At the r2SCAN with independent particles and HSE06's gap, where absorption reaches 1 per μm level, CrTiTaO6 (space group P42nm) (gap: HSE06, wavelength: 193, thickness: 500) (remark: by direct transitions alone, 0.23 eV above the indirect gap) shows a photon energy at which the absorption coefficient reaches 1 μm⁻¹ of 3.78 eV.

At the r2SCAN+rVV10 with independent particles and HSE06's gap, where absorption reaches 1 per μm level, Hf2O3Se (space group P21) (gap: HSE06, wavelength: 589, thickness: 500) (remark: by direct transitions alone, 0.16 eV above the indirect gap) shows a photon energy at which the absorption coefficient reaches 1 μm⁻¹ of 3.87 eV.

At the r2SCAN+rVV10 with independent particles and HSE06's gap, where absorption reaches 1 per μm level, W2SiTeSe5 (space group P2) shows a photon energy at which the absorption coefficient reaches 1 μm⁻¹ of 1.88 eV.

At the r2SCAN with independent particles and HSE06's gap, where absorption reaches 1 per μm level, SiP4SeCl2 (space group P-1, No. 2) (gap: HSE06, wavelength: 589, thickness: 500) shows a photon energy at which the absorption coefficient reaches 1 μm⁻¹ of 1.16 eV.

At the r2SCAN with independent particles and r2SCANh's gap, where absorption reaches 1 per μm level, Ba3Nb5O14N (space group Pc) (gap: own, wavelength: 589, thickness: 500) (remark: 0.52 eV above the gap) shows a photon energy at which the absorption coefficient reaches 1 μm⁻¹ of 2.73 eV.

At the r2SCAN with independent particles and HSE06's gap, where absorption reaches 1 per μm level, AlAuHgMgO4 (space group P2/m, No. 10) (remark: by direct transitions alone, 0.22 eV above the indirect gap) shows a photon energy at which the absorption coefficient reaches 1 μm⁻¹ of 1.94 eV.

According to r2SCAN+rVV10 with independent particles and HSE06's gap, where absorption reaches 1 per μm, DyHS (space group P6_3/mmc, No. 194) has a photon energy at which the absorption coefficient reaches 1 μm⁻¹ of 2.89 eV.

At the r2SCAN with independent particles and HSE06's gap, where absorption reaches 1 per μm level, Zn3Ni4Sc4Li3Sb7 (space group Imm2, No. 44) (gap: HSE06, wavelength: 193, thickness: 500) (remark: by direct transitions alone, 0.56 eV above the indirect gap) shows a photon energy at which the absorption coefficient reaches 1 μm⁻¹ of 0.77 eV.

At the r2SCAN with independent particles and HSE06's gap, where absorption reaches 1 per μm level, Sc7Au8YS16 (space group Pm, No. 6) (gap: HSE06, wavelength: 589, thickness: 500) (remark: by direct transitions alone, 0.27 eV above the indirect gap) shows a photon energy at which the absorption coefficient reaches 1 μm⁻¹ of 2.66 eV.

According to r2SCAN with independent particles and HSE06's gap, where absorption reaches 1 per μm, TaW4TcS12 (space group Pmmn) (remark: by direct transitions alone, 0.83 eV above the indirect gap) has a photon energy at which the absorption coefficient reaches 1 μm⁻¹ of 1.90 eV.

According to r2SCAN with independent particles and HSE06's gap, where absorption reaches 1 per μm, Na2LaTcO6 (space group P21) (remark: by direct transitions alone, 0.11 eV above the indirect gap) has a photon energy at which the absorption coefficient reaches 1 μm⁻¹ of 2.68 eV.

According to an independent-particle absorption spectrum (r2SCAN, shifted to HSE06's gap), Sc2RaO4 (space group Pnma, No. 62) (remark: 0.80 eV above the gap) has a photon energy at which the absorption coefficient reaches 1 μm⁻¹ of 5.41 eV.